DFT results

compound  symmetry  theory  result
Hf2ZrNiPt2Al3  Amm2  r²SCAN  interband ε2 (0.5 eV) 5.8; interband ε2 (0.75 eV) 17; interband ε2 (1 eV) 34; interband ε2 (1.25 eV) 36; interband ε2 (1.5 eV) 29; interband ε2 (2 eV) 27
Ti6BBi2  P-62m  r²SCAN  interband ε2 (0.5 eV) 50; interband ε2 (0.75 eV) 50; interband ε2 (1 eV) 32; interband ε2 (1.25 eV) 36; interband ε2 (1.5 eV) 32; interband ε2 (2 eV) 16
Pd5AuZn6  Cmmm  r²SCAN  interband ε2 (3 eV) 8.2; interband ε2 (5 eV) 6.7
Sc2CoNiAl  Imm2  r²SCAN  interband ε2 (0.5 eV) 48; interband ε2 (0.75 eV) 32; interband ε2 (1 eV) 23; interband ε2 (1.25 eV) 21; interband ε2 (1.5 eV) 24; interband ε2 (2 eV) 22
ScZrAgIn  F-43m  r²SCAN  interband ε2 (0.5 eV) 53; interband ε2 (0.75 eV) 54; interband ε2 (1 eV) 34; interband ε2 (1.25 eV) 26; interband ε2 (1.5 eV) 19; interband ε2 (2 eV) 14
LaRh2SbP  P4/nmm  r²SCAN  interband ε2 (3 eV) 12; interband ε2 (5 eV) 7.7
AgZn6Ga  Amm2  r²SCAN  interband ε2 (0.5 eV) 249; interband ε2 (0.75 eV) 117; interband ε2 (1 eV) 63; interband ε2 (1.25 eV) 35; interband ε2 (1.5 eV) 20; interband ε2 (2 eV) 8.0
Ca4Ag3Ga  Pmm2  r²SCAN  interband ε2 (0.5 eV) 98; interband ε2 (0.75 eV) 49; interband ε2 (1 eV) 25; interband ε2 (1.25 eV) 17; interband ε2 (1.5 eV) 17; interband ε2 (2 eV) 9.1